Computed values

| crystal | symmetry | theory | free-carrier plasma frequency [eV] | √⟨v_F²⟩ [×10⁵ m/s] | electrical resistivity times electron MFP [×10⁻¹⁶ Ω m²] | minimum plasma frequency [eV] | ω$_{p}$,max [eV] | best-axis ρλ [×10⁻¹⁶ Ω m²] |
|---|---|---|---|---|---|---|---|---|
| Ti$_{4}$Y$_{2}$Si$_{3}$N$_{3}$ | C2/c, No. 15 | r2SCAN | 3.11 | 3.44 | 19.5 | 1.98 | 3.64 | 15.0 |
| SnGa$_{3}$Au$_{4}$Ca$_{2}$ | P$\bar{4}$m2, No. 115 | r2SCAN | 5.45 | 8.04 | 13.9 | 3.90 | 6.07 | 10.7 |
| PdAuGa2 | C2/m | r2SCAN | 7.55 | 10.3 | 9.47 | 5.73 | 8.94 | 6.95 |
| HfTi2Ni2Pd2As4 | Pm | r2SCAN | 1.02 | 2.03 | 107 | 0.85 | 1.10 | 93.7 |